Compound, Space group, Case, Theory, Remark, Spin-resolved residual resistivity for spin aligned with the starting magnetization [μΩ·cm], Residual electrical resistivity of the down-spin subband alone (initial moments taken as spin up) [μΩ·cm]
dicobalt silicide, "Pnma, orthorhombic", "randomly located oxygen interstitial defects (O_i), 3.1 per 100 lattice sites, begun with parallel moments, atoms at rest, averaged over directions", LDA + Kubo-Greenwood on PBEsol geometries, "not checked against measurements; may be somewhat high, as the method gives the perfect crystal a resistivity too; unreliable and perhaps mostly an artifact, as the method gives even the perfect crystal a sizable resistivity; the host has few or slow carriers, so it may be off severalfold; any ferromagnetism of this host is weak, and may not be real", 210, 330
cobalt aluminide, "Pm-3m, cubic", "randomly located oxygen interstitial defects (O_i), 6.1 per 100 lattice sites, begun with parallel moments, atoms at rest, averaged over directions", r²SCAN + Kubo-Greenwood on PBEsol geometries, "not checked against measurements; some moments ended antiparallel, which may not be the lowest order; the interstitials may not be on their most stable site; another site could change it twofold or more; not fully relaxed; this functional tends to overestimate metals' moments", 280, 280
nickel monoaluminide, "Pm-3m, cubic", "random distribution of Nb on the Al sublattice, 2.8 per 100 lattice sites, or 6% of the Al sites, begun with parallel moments, atoms at rest, averaged over directions", LDA + Kubo-Greenwood on PBEsol geometries, -, 78, 78